DFT results

Q: What does DFT-HSE06 give for cubic Li$_2$PtGa (space group No. 216) (remark: not checked against measurements)?
A: The ρ₀λ product (constant mean free path approximation) is 8.50 ×10⁻¹⁶ Ω m².

Q: What does r2SCAN+SOC give for shandite-type Rh$_3$In$_2$S$_2$ (structure optimized with r2SCAN)?
A: The ρ₀λ product along a (constant mean free path approximation) is 20.6 ×10⁻¹⁶ Ω m², the ρ₀λ product along c (constant mean free path approximation) is 20.1 ×10⁻¹⁶ Ω m² and the ρλ (constant λ, from direction-averaged σ) is 20.4 ×10⁻¹⁶ Ω m².

Task: estimate the TASK result for cubic PdAl$_2$ (space group No. 225) (remark: not checked against measurements).
Answer: ρ₀λ product (constant mean free path approximation) 7.92 ×10⁻¹⁶ Ω m²

Q: What does DFT-r2SCAN give for WAl12 (space group Im-3) (r2SCAN structure)?
A: The ρ₀λ product (constant mean free path approximation) is 22.6 ×10⁻¹⁶ Ω m².

Q: What does LAK give for CaNi2Ge2 (space group I4/mmm) (r2SCAN structure)?
A: The ρ₀λ product along a (constant mean free path approximation) is 9.04 ×10⁻¹⁶ Ω m², the ρ₀λ product along c (constant mean free path approximation) is 11.7 ×10⁻¹⁶ Ω m² and the ρλ (constant λ, from direction-averaged σ) is 9.77 ×10⁻¹⁶ Ω m².

Q: What does DFT-PBEsol give for tetragonal Pt$_3$Al (space group No. 127) (structure optimized with r2SCAN)?
A: The ρ₀λ product along a (constant mean free path approximation) is 13.0 ×10⁻¹⁶ Ω m², the ρ₀λ product along c (constant mean free path approximation) is 19.2 ×10⁻¹⁶ Ω m² and the ρλ (constant λ, from direction-averaged σ) is 14.5 ×10⁻¹⁶ Ω m².

Q: What does DFT-r2SCAN give for monoclinic IrTe$_2$ (space group No. 5) (DFT-r2SCAN optimised structure, b$_0$ < a$_0$ < c$_0$) (remark: without dispersion, so weakly bound layers or chains may lie too far apart)?
A: The ρλ (constant λ, from direction-averaged σ) is 35.7 ×10⁻¹⁶ Ω m².

Task: estimate the RPBE result for o-ScRuSi (remark: not checked against measurements).
Answer: ρ₀λ product along a (constant mean free path approximation) 24.1 ×10⁻¹⁶ Ω m², resistivity–mean free path product for transport along b, constant-λ approximation 9.71 ×10⁻¹⁶ Ω m², ρ₀λ product along c (constant mean free path approximation) 13.6 ×10⁻¹⁶ Ω m² and directionally averaged resistivity–mean free path product, constant-λ approximation 13.8 ×10⁻¹⁶ Ω m²

Q: What does LAK give for inverse perovskite Sc$_3$InN (structure optimized with r2SCAN)?
A: The ρ₀λ product (constant mean free path approximation) is 19.5 ×10⁻¹⁶ Ω m².

Task: estimate the LAK result for 3R-Ta$_2$CS$_2$ (structure optimized with r2SCAN) (remark: without dispersion, so weakly bound layers or chains may lie too far apart).
Answer: ρ₀λ product along a (constant mean free path approximation) 13.3 ×10⁻¹⁶ Ω m², ρ₀λ product along c (constant mean free path approximation) 315 ×10⁻¹⁶ Ω m² and ρλ (constant λ, from direction-averaged σ) 19.5 ×10⁻¹⁶ Ω m²

Task: estimate the LAK result for cubic MgCu$_4$In (space group No. 216) (remark: not checked against measurements).
Answer: ρ₀λ product (constant mean free path approximation) 8.54 ×10⁻¹⁶ Ω m²

Task: estimate the DFT-r2SCAN result for Nb5N6 (space group P63/mcm) (r2SCAN structure).
Answer: ρ₀λ product along a (constant mean free path approximation) 20.9 ×10⁻¹⁶ Ω m², ρ₀λ product along c (constant mean free path approximation) 14.8 ×10⁻¹⁶ Ω m² and ρλ (constant λ, from direction-averaged σ) 18.4 ×10⁻¹⁶ Ω m²

Q: What does DFT-r2SCAN give for hexagonal Ru$_2$B$_3$ (space group No. 194) (structure optimized with r2SCAN)?
A: The ρ₀λ product along a (constant mean free path approximation) is 13.1 ×10⁻¹⁶ Ω m², the ρ₀λ product along c (constant mean free path approximation) is 19.5 ×10⁻¹⁶ Ω m² and the ρλ (constant λ, from direction-averaged σ) is 14.7 ×10⁻¹⁶ Ω m².

Q: What does DFT-PBEsol give for rhombohedral TlS (space group No. 166) (structure optimized with r2SCAN) (remark: without dispersion, so weakly bound layers or chains may lie too far apart; it has a gap, or nearly one, in some functional, so may be no metal)?
A: The ρ₀λ product along a (constant mean free path approximation) is 217 ×10⁻¹⁶ Ω m², the ρ₀λ product along c (constant mean free path approximation) is 72.2 ×10⁻¹⁶ Ω m² and the ρλ (constant λ, from direction-averaged σ) is 130 ×10⁻¹⁶ Ω m².

Task: estimate the LAK result for orthorhombic Nb$_4$V$_2$Si$_5$ (space group No. 72) (structure optimized with r2SCAN, axes chosen so that b > a > c).
Answer: ρ₀λ product along a (constant mean free path approximation) 18.5 ×10⁻¹⁶ Ω m², resistivity–mean free path product for transport along b, constant-λ approximation 30.7 ×10⁻¹⁶ Ω m², ρ₀λ product along c (constant mean free path approximation) 15.7 ×10⁻¹⁶ Ω m² and ρλ (constant λ, from direction-averaged σ) 19.9 ×10⁻¹⁶ Ω m²

Task: estimate the r2SCAN+SOC result for hexagonal ScRhGe (space group No. 189) (structure optimized with r2SCAN).
Answer: ρ₀λ product along a (constant mean free path approximation) 89.7 ×10⁻¹⁶ Ω m², ρ₀λ product along c (constant mean free path approximation) 6.95 ×10⁻¹⁶ Ω m² and ρλ (constant λ, from direction-averaged σ) 18.1 ×10⁻¹⁶ Ω m²